GGA-PBEsol predicts that KNaZnS2 (space group C2/c) has an average electron effective mass of 0.27 mₑ. r²SCAN predicts that tetragonal Al2 In1 P2 Sb1 (space group I4̄m2, no. 119) (at 8 GPa) has a ΔV/V_0 of -8.963 %. r2SCAN+rVV10 predicts that trigonal S2 Se4 Ti3 (space group P3̄m1, no. 164) has a N(E) within ~0.2 eV of E_F of 0.236 states/eV per atom. mBEEF gives monoclinic Ac1 K2 Sb1 Se4 (space group P2/m, no. 10) a calculated direct gap E_g,dir of 1.728 eV. r²SCAN predicts that tetragonal K1 Li1 Na1 Se4 V1 (space group I4̄, no. 82) (remark: without LO-TO splitting) has a highest Γ-point phonon frequency of 369 cm^-1. GGA-PBEsol predicts that tetragonal Na1 Rb5 S2 Te1 (space group P4/mmm, no. 123) has an average electron effective mass of 0.35 mₑ. r2SCAN+D3(BJ)-ATM predicts that Cd4Mg2STe5 (space group P3m1) has a reciprocal of the direction-averaged inverse hole effective mass of 0.324 mₑ. DFT-LDA gives monoclinic Al1 B1 N2 (space group Pm, no. 6) (+0.75% biaxial strain in the (100) plane) an energy relative to the unstrained structure of 0.901 meV per atom and a mean in-plane normal stress in the tension-positive convention of 2.288 GPa. r²SCAN gives NbCuNi6 (space group Cmmm) (at 8 GPa) (remark: without LO-TO splitting) a highest Γ-point phonon frequency of 299 cm^-1. GGA-PBEsol gives orthorhombic Co4 Hf1 Nb1 Si4 (space group Cmmm, no. 65) (+2.4% uniaxial strain along [100], other dimensions held) a N(E) within ~0.2 eV of E_F of 0.522 states/eV per atom, an energy relative to the unstrained structure of 8.559 meV per atom and a longitudinal stress in uniaxial tension (+) or compression (−) of 8.551 GPa. DFT-LDA gives cubic Cu1 In1 Y2 (space group Fm3̄m, no. 225) a B_0 of 77 GPa. MGGAC gives rhombohedral Be1 Cd1 S4 Zn2 (space group R3m, no. 160) a calculated bandgap of 2.78 eV. r²SCAN predicts that hexagonal Ba1 Cu1 Ga1 (space group P6̄m2, no. 187) has an enthalpy of formation of -0.22 eV atom⁻¹. PET-OMat-S (machine-learned potential) gives trigonal ordered Sn₀.₂₅Si₀.₇₅ (space group P3m1, no. 156) (-3% uniaxial strain along [0001]) an average lattice thermal conductivity at 300 K of 39.18 W/(m·K), a lattice thermal conductivity perpendicular to the c axis at 300 K of 45.71 W/(m·K), a κ_L along the c axis at 300 K of 26.12 W/(m·K) and an average κ_L at 300 K (isotopically pure) of 43.31 W/(m·K). GGA-PBEsol predicts that CsTlTiF6 (space group P312) has an enthalpy of formation of -3.00 eV atom⁻¹. HISS+SOC predicts that rhombohedral B4 Ir1 (space group R3̄m, no. 166) has an average volume per atom of 8.2 A^3/atom.